| compound | space group | system | observed | theory | remark | result |
|---|---|---|---|---|---|---|
| InN$_{4}$Sc$_{3}$ | P$\bar{4}$3m | - | - | AM05 | - | highest zone-centre vibration of the computed cell 612.4 cm⁻¹; energy of mixing from InN and ScN in the F-43m structure -3.388 meV/atom |
| Ba$_{2}$Cl$_{2}$SiSr | Immm | - | - | HSE06 | - | volume 35 Å³/atom |
| Pb4CdS3Se2 | I4mm | +2.25% biaxial strain in the (110) plane | - | MACE-MPA-0 (machine-learned potential) | without LO-TO splitting | highest zone-center phonon 218 cm-1 |
| Ag$_{3}$AuPd$_{4}$ | R$\bar{3}$m | - | - | SevenNet-l3i5 (machine-learned potential) | - | bulk modulus 138 GPa |
| Ga$_{2}$In$_{2}$S$_{3}$Se | Cm | (100)-plane biaxial strain: +2% | - | HSE06+D3(BJ) | - | lowest optical phonon at the zone centre (negative if imaginary) 54.64 cm⁻¹ |
| Cu2In | Cmcm | +1% biaxial strain in the (001) plane | - | LDA | - | volume 15 Å³/atom |
| Co2SbAsSe2 | P21 | - | - | HSE06 | - | mean distance from the Se site to its 4 nearest neighbours 2.437 Å |
| zinc-blende strontia | F$\bar{4}$3m | - | SrO (cubic, Fm-3m): density 5.1 g/cm³ (298 K) | r2SCAN | - | density 3.925 g/cm³ |
| LiTlZrF6 | P312 | +1.5% biaxial strain in the (0001) plane | - | PBEsol0 | - | computed smallest direct gap 7.736 eV |
| Li2MgSiSe3S | P1 | - | - | N12 | - | volume 22 Å³/atom |
| InKS | P2$_{1}$/m | (001)-plane biaxial strain: +1% | - | HSE06 | - | computed smallest direct gap 1.862 eV |
| Ni$_{2}$Si (dinickel silicide) | P4/nmm | - | Ni2Si (anti-PbCl2 type, low-temperature form, Pnma): formation enthalpy -0.455 eV/atom (298 K) | r2SCAN | - | formation energy -0.5 eV/atom |
| As$_{4}$Ga$_{2}$Sr$_{3}$ | C2/m | - | - | r2SCAN | doubtful: it includes the strain energy of another functional's geometry | formation energy -1.0 eV/atom |
| As$_{2}$NbO$_{10}$Ta | Amm2 | - | - | HISS | without LO-TO splitting | highest zone-center phonon 1074 cm-1 |
| Ta2MoGa | P4/mmm | - | - | HSE06 | doubtful | mean Fermi velocity 4.502 10⁵ m/s |
| AlAs$_{4}$Ga$_{3}$InP | Cm | - | - | PET-OMAD-S (machine-learned potential) | - | longitudinal speed of sound in a polycrystal 4.756 km/s; transverse speed of sound in a polycrystal 2.655 km/s; elastic Debye temperature 308.4 K |